[PET-OMAD-S (machine-learned potential)] BeSO4 in I-4: shear modulus (Hill average) = 36.07 GPa, Young's modulus (Hill average) = 78.64 GPa, elastic constant C11 = 83.24 GPa, elastic constant C12 = -22.67 GPa, elastic constant C13 = 24.39 GPa, elastic constant C33 = 88.74 GPa
[PET-OMat-S (machine-learned potential)] BeZnS2 in P63mc: shear modulus (Hill average) = 44.68 GPa, Young's modulus (Hill average) = 112.5 GPa, elastic constant C11 = 134.8 GPa, elastic constant C12 = 50.15 GPa, elastic constant C13 = 38.71 GPa, elastic constant C33 = 178.8 GPa